Simulation summary

[r2SCAN+rVV10] CrSn15Te16 (space group No. 229): formation energy from the elements = -0.27 eV/atom
[r2SCAN+rVV10] CuAlSnS4 (space group No. 74): average volume per atom = 18.8 Å³/atom
[r²SCAN] RbCu2TaTe4 (space group No. 40): ρ_calc = 5.86 g/cc, E_hull (compound itself excluded from the hull) = -8 meV per atom, E_coh = 3.75 eV/atom
[PBEsol] HfVGa (space group No. 139): Wulff-averaged surface energy = 2.19 J/m^2, area fraction of the dominant facet family in the Wulff shape = 19 %, Wulff shape flatness = 1.08, elongation of the equilibrium morphology = 1, degree of sphericity of the equilibrium crystal habit = 0.95, E_f of a 5 nm nanoparticle = -0.090 eV/atom